Simulation summary

formula; space group; system; method; remark; ΔE_sub [eV]
Ti3IrO; Cmcm; Ru substituting for Ir, 1 in 6; r2SCAN+rVV10; doubtful: it includes the strain energy of another functional's geometry; 0.72
nickel aluminate; I41/amd; vanadium substitutional on Al, 1 in 8; DFT (PBEsol); doubtful; 1.62
MoPt6Ni5; Cmmm; Ga substitutional on Pt (next to 2 Mo, 6 Ni and 4 Pt), 1 in 18; DFT (PBEsol); -; -0.72
Pd12Zn3Bi; P4/mmm; Cu substitutional on Zn (site 2 of 2), 1 in 6; r2SCAN meta-GGA; -; 1.09
Zn2Sn2PSb3; C2; Ga substitutional on Sn, 1 in 8; HSE06 hybrid DFT; -; 0.06
Sn3Ge4Si5; Pm; B substituting for Si (site 3 of 5), 1 in 10; HSE06 hybrid DFT; doubtful: it includes the strain energy of another functional's geometry; 1.31
CaWO4; I41/amd; V substituting for W, 1 in 6; r2SCAN meta-GGA; -; 1.78
ZrAgZnSn; Pmmm; Cd substituting for Sn, 1 in 8; BEEF-vdW; doubtful: it includes the strain energy of another functional's geometry; 0.64
Cd3Zn3S4Te2; P3m1; Sb substitutional on Te (site 2 of 2), 1 in 8; DFT (PBEsol); -; 1.33
Hf4FePt; P4/mcc; Ni substituting for Fe, 1 in 4; HSE06 hybrid DFT; -; -1.47
chalcopyrite copper gallium diselenide; I-42d; Hg substitutional on Ga, 1 in 8; SevenNet-l3i5 (machine-learned potential); -; 1.28
WIrO6; Fm-3m; Mo substitutional on W, 1 in 4; r2SCAN meta-GGA; doubtful: the cells may be in different spin or electronic states, so their differences needn't come from the stated change; 0.55
Ge4SiC; I-4m2; Sb substitutional on Ge (next to 2 C and 2 Ge), 1 in 20; r2SCAN meta-GGA; -; 0.79
Sr2AuBiO6; C2/m; Pb substitutional on Sr, 1 in 10; HSE06 hybrid DFT; -; 4.32
Hf2Zr2N3; Cm; C substitutional on N (site 3 of 6), 1 in 18; HSE06 hybrid DFT; -; 1.58
SnGe3; I-42d; Ga substitutional on Sn, 1 in 8; SevenNet-0 (machine-learned potential); -; -0.13
TaNb2MoCo8; P3m1; Ir substitutional on Co (site 2 of 4), 1 in 24; PET-OMat-S (machine-learned potential); -; -0.45
AlSnO3; P-31m; Cd substitutional on Al, 1 in 6; r2SCAN meta-GGA; doubtful; 8.18
ZrNb2CN2; P-3m1; Hf substitutional on Zr, 1 in 4; HSE06 hybrid DFT; -; 0.08
TiCu2Al; Fm-3m; Hg substituting for Al, 1 in 8; SevenNet-0 (machine-learned potential); -; 0.99
Rb2SnAs2; Ibam; P substitutional on As, 1 in 12; r2SCAN+D3(BJ)-ATM; doubtful: it includes the strain energy of another functional's geometry; 0.17
titanium disulfide; I41/amd; Se substitutional on S, 1 in 32; HSE06 hybrid DFT; doubtful: the cells may differ in a second way, such as a distortion that only some of them made, so their differences needn't come from the stated change; 0.24
MnBiVO5; P1; Cu substitutional on Mn, 1 in 4; HSE06 hybrid DFT; -; 3.00
Nb3Ir; Pm-3n; Lu substitutional on Nb, 1 in 24; rev-vdW-DF2; doubtful: it includes the strain energy of another functional's geometry; 0.53